Computed values

When monoclinic Nb₂Ca₃O₈ (C2/m) is calculated with r2SCAN, the mean distance from the Ca site to its 6 nearest neighbours is 2.359 Å.
When monoclinic calcium hafnate (C2/m) is calculated with r2SCAN, the mean distance from the Ca site to its 6 nearest neighbours is 2.399 Å.
When rhombohedral AuCa₂As (R3m) (in the Ba₂AuAs lattice) is calculated with r2SCAN (remark: doubtful: two programs disagree under PBEsol), the mean distance from the Ca site to its 6 nearest neighbours is 3.295 Å.
We ran r2SCAN on monoclinic Mg₂CaCs₂S₄ (C2/m) and found that its mean distance from the Ca site to its 6 nearest neighbours is 2.918 Å.
When monoclinic ordered Ca₂Ta₀.₅Nb₀.₅N₃ (C2) is calculated with r2SCAN, the mean distance from the Ca site to its 6 nearest neighbours is 2.454 Å.
When monoclinic Ca₆Se₃TeS₂ (C2/m) is calculated with HSE06, the mean distance from the Ca site to its 6 nearest neighbours is 2.973 Å.
When monoclinic Ca₄TeSI₂ (P2/m) is calculated with r2SCAN, the mean distance from the Ca site to its 6 nearest neighbours is 3.129 Å.
When monoclinic Au₂CaF₈ (C2/m) is calculated with r2SCAN+rVV10, the mean distance from the Ca site to its 6 nearest neighbours is 2.261 Å.